- Nb<sub>3</sub>TiS<sub>4</sub>Se<sub>4</sub> (P3m1): HSE06+D3(BJ) magnetization M 0.23 μB/atom
- Ni<sub>3</sub>Se<sub>4</sub> (Fd-3m): DFT (PBEsol) formation energy from the elements -0.35 eV per atom
- Cr<sub>4</sub>C<sub>3</sub>O (Cmmm): HSEsol magnetization M 1.23 μB/atom
- BiAgNa<sub>2</sub>S<sub>4</sub> (P4/n), P-4 chemical order, 33% hetero-pairs: AM05 (remark: doubtful: it includes the strain energy of another functional's geometry) formation energy from the elements -0.43 eV per atom
- AlZnCo<sub>2</sub>Pd<sub>2</sub>Ti<sub>2</sub> (P-4m2): DFT (PBEsol) formation energy from the elements -0.55 eV per atom
- Y<sub>3</sub>Si<sub>7</sub> (Cmmm): PET-MAD-S 1.6 (machine-learned potential) volume 19.0 Å^3/atom
- Mn4GaAlN2 (P-6m2), on the lattice of Ti4GaAlN2: DFT (r2SCAN) near-Fermi-level density of states (DOS, window half-width ≈ 0.2 eV) 0.531 states/eV per atom, degree of spin polarisation around E<sub>F</sub> 6.81 %, highest spin moment of any atom 3.611 Bohr magnetons
- RhVTa<sub>5</sub>Sb (Pmm2): SevenNet-l3i5 (machine-learned potential) volume 17.6 Å^3/atom
- Pt<sub>5</sub>Co<sub>6</sub>Ti (Cmmm): DFT (PBEsol) compression modulus 241 GPa
- Sc<sub>5</sub>RbTe<sub>4</sub>Se<sub>4</sub> (Cm), +1.2% equibiaxial strain in (001): DFT (r2SCAN) volume 29.6 Å^3/atom
- C<sub>4</sub>S<sub>6</sub> (P2<sub>1</sub>/c): DFT (PBEsol) m<sub>h</sub>* (harmonic average over directions) 1.800 m0
- Al<sub>2</sub>Ir<sub>2</sub>Fe<sub>2</sub>MnTi (Fmm2): DFT (r2SCAN) highest spin moment of any atom 3.257 Bohr magnetons
- Mo<sub>3</sub>Ti<sub>3</sub>CN<sub>2</sub> (P31m): DFT (PBEsol) (remark: without LO-TO splitting) top zone-centre optical mode 689 cm-1
- Mg<sub>2</sub>CaS<sub>3</sub> (C2/c): PET-OMAD-S (machine-learned potential) polycrystalline shear wave velocity 4.124 km/s, elastic-constant Debye temperature T<sub>D</sub> 509.0 K
- ordered Zr<sub>0.5</sub>Ti<sub>2.5</sub>S<sub>4</sub> (Cmmm), +3% uniaxial deformation along [001]: DFT (r2SCAN) computed E<sub>g</sub> 0.00 eV
- ScNaO<sub>2</sub> (R-3m): SevenNet-l3i5 (machine-learned potential) (remark: doubtful: the cell is unstable against strain in DFT) second-order elastic constant C<sub>11</sub> 192.3 GPa, second-order elastic constant C<sub>12</sub> 59.49 GPa, second-order elastic constant C<sub>13</sub> 22.20 GPa, second-order elastic constant C<sub>33</sub> 252.9 GPa, second-order elastic constant C<sub>44</sub> -25.21 GPa